Crystal & System & Functional & Remark & Result \\
\hline
amorphous oxide with a metal composition of In:Ga:Zn = 1:1:2 & O atom (bonded to 1 In, 1 Ga and 2 Zn; 3.18 Å from the defect) at an O vacancy holding one H (charge -1; as H on metal; the missing O was bonded to 1 Ga and 2 Zn; nearest metals Ga at 1.8 Å, Zn at 2.0 Å, Zn at 2.6 Å, Zn at 3.2 Å and Zn at 3.7 Å) & r2SCAN meta-GGA & such values missed their lab check; a learned potential made the glass; it may ionize in a larger cell; metals trap two of the electrons, and in HSE06 such forms are almost never as stable as charge +1; includes a lasting rearrangement of the glass & ¹⁷O quadrupole coupling constant (C_Q) 3.61 MHz; EFG asymmetry parameter η 0.84 \\
amorphous oxide with a metal composition of In:Ga:Zn = 2:3:1 & O atom (bonded to 3 Ga; 3.72 Å from the defect) at interstitial H (charge -1; as H on metal; nearest metals Ga at 1.6 Å, In at 2.2 Å, Ga at 3.0 Å, Zn at 3.0 Å and Ga at 3.3 Å) & LAK on r²SCAN geometries & such values missed their lab check; a learned potential made the glass; usually not the lowest form at this charge; includes a lasting rearrangement of the glass & ¹⁷O quadrupole coupling constant (C_Q) 5.04 MHz \\
a-InGaZnO4 (low density, 5.24 g/cc) & O atom (bonded to 1 In, 1 Ga and 2 Zn; 3.40 Å from the defect) at interstitial H (charge -1; as a hydroxyl; nearest metals Zn at 2.5 Å, In at 2.7 Å, Zn at 2.7 Å, Ga at 3.0 Å and Zn at 3.2 Å) & HSE06 on r²SCAN geometries & such values missed their lab check; a learned potential made the glass; metals trap two of the electrons, and in HSE06 such forms are almost never as stable as charge +1; includes a lasting rearrangement of the glass & ¹⁷O quadrupole coupling constant (C_Q) 2.25 MHz \\
amorphous In-Ga-Zn oxide (In:Ga:Zn = 4:2:3) & O atom (bonded to 2 In, 1 Ga and 1 Zn at 1.94 to 2.20 Å), defect-free, quenched sample 3 & r2SCAN meta-GGA & such values missed their lab check; a learned potential made the glass & ¹⁷O quadrupole coupling constant (C_Q) -3.30 MHz; EFG asymmetry parameter η 0.19 \\